compound; symmetry; system; lab value; theory; remark; result
In5AlP6; Pmm2; -; -; DFT-r2SCAN; -; electron effective mass m* 0.11 mₑ
gallium aluminum nitride (GaAl3N4); Pmn21; (100) facet, 6.3 Å film; -; DFT-PBEsol; -; γ_surf 2.26 J m-2
S1 Se1 Te4 Y4; Imm2; substitutional Bi impurity at the Te site (Bi_Te) (site 1 of 2), 1 in 12; -; DFT (LDA); doubtful: it relaxed to a cell whose proportions differ from the given one's by over 8%; "M_tot per cell 0.557 μ_B; largest atomic spin magnetic moment 0.115 μ_B"
2H-SnS2; P-3m1; freestanding sheet, 1 layer; SnS2 (P-3m1): ionisation energy 6.44 eV (single crystal, 300 K, slight surface contamination, possible band bending, XPS); PBE+D3; -; E_vac − E_VBM 7.08 eV
cadmium tantalum oxide (Cd2Ta2O7); Fd-3m; substitutional Tl impurity at the Cd site (Tl_Cd), 1 in 8; -; DFT-PBE; doubtful: it includes the strain energy of another functional's geometry; energy of substitution 1.23 eV
Fe2CoNi2 intermetallic; Imm2; -; -; DFT-PBE; -; "mean density of states in a window of roughly ±0.4 eV centred on E_F 0.966 states/eV per atom; spin polarization near E_F -55.80 %; largest atomic spin magnetic moment 2.654 μ_B"
scandium hafnium zirconium oxide (Sc4HfZrO10); Amm2; -; -; DFT-PBE; -; formation enthalpy -3.55 eV atom⁻¹
Al4 As1 P3; R3m; substitutional In impurity at the Al site (In_Al) (site 3 of 4), 1 in 16; -; DFT-PBE; -; "unit-cell parameter a 3.952 Å; c-axis length 38.70 Å; average distance from the dopant site to its 4 nearest neighbors 2.536 Å; per-atom volume change ΔV/V_0 1.451 %"
barium strontium niobium oxide (Ba2SrNb3O9); P-3m1; -; -; DFT-r2SCAN; doubtful: it includes the strain energy of another functional's geometry; mixing enthalpy with respect to Pm-3m SrNbO3 and Pm-3m BaNbO3 2.621 meV atom⁻¹
MnTiO3-II; -; neutral vacancy on the Mn sublattice (V_Mn), 40-atom cell; -; RPBE; -; "M_tot per cell 3 μ_B; largest atomic spin magnetic moment 4.401 μ_B"
Fe3Co2NiSn6; Cmmm; -; -; DFT-PBE; -; net spin moment 0.51 Bohr magnetons per atom
zircon-type HfSiO4; -; substitutional N impurity at the O site (N_O), 1 in 24; undoped HfSiO4 (amorphous): band gap 6.0 eV; DFT-r2SCAN; -; "calculated max. energy gap near E_F 3.618 eV; calculated ε(lowest unoccupied) − ε(highest occupied) 1.458 eV"
Cu3Au-type Cu3Pt; -; -; -; MEAM (force field); -; volume per atom 12.7 Å^3/atom
yttrium bismuth oxide (Y2BiO2); I4/mmm; (101) facet, 7.4 Å film; -; DFT (LDA); -; work function φ 3.03 eV
TaNbW3 intermetallic; I4mm; (110) facet, 6.8 Å film; -; DFT-PBE; -; work function φ 4.72 eV
GaAl2As2Sb; P3m1; (11-20) surface, 4.1 Å film; -; PET-OMat-S+D3(BJ) (machine-learned potential); -; γ_surf 0.67 J m-2
cobalt nickel arsenide (CoNiAs2); P-3m1; (11-20) facet, 5.4 Å film; -; PET-OMat-S (machine-learned potential); -; γ_surf 1.10 J m-2
cesium lithium gallium hydride (Cs2LiGaH6); P-3m1; -; -; DFT (LDA); -; volume per atom 14.6 Å^3/atom
Ge3 Si1; R3m; substitutional Al impurity at the Ge site (Al_Ge) (next to 4 Ge), 1 in 48; -; PET-MAD-S 1.6 (machine-learned potential); -; energy of substitution 0.00 eV
As2 Mg3 P4; P-43m; -; -; DFT-PBEsol; -; mean density of states in a window of roughly ±0.4 eV centred on E_F 0.284 states/eV per atom
RhPtO4; Cmmm; In substituting for Rh, 1 in 4; -; optB88-vdW; -; energy of substitution -0.80 eV
Al2 B1 In2 P5; Cm; -; -; PET-OMat-S (machine-learned potential); -; formation enthalpy -0.28 eV atom⁻¹
gallium selenide (GaSe); -; neutral vacancy on the Ga sublattice (V_Ga) in a sheet, under -0.8% of biaxial strain in its plane, 36-atom cell, Ga-rich; -; MACE-MPA-0+D3(BJ) (machine-learned potential); -; E_f 2.28 eV
platinum palladium silicide (PtPdSi); P-62m; (10-10) facet, 22.4 Å film; -; DFT-PBE; -; work function φ 4.82 eV